When oxygen incorporated on the nitrogen sublattice (O_N) (site 2 of 5) in Ta2W4CN5 (space group Cm) (20% O substitution) is calculated with PBEsol, the DOS within ~0.4 eV of EF is 0.331 states/eV per atom.
When hydrogen incorporated on the oxygen sublattice (H_O) in modified-fluorite ruthenium oxide (1 out of 16) is calculated with r2SCAN (remark: doubtful: the average over energy may be far from the value at the Fermi level itself, and can even change the other way), the DOS within ~0.4 eV of EF is 0.494 states/eV per atom.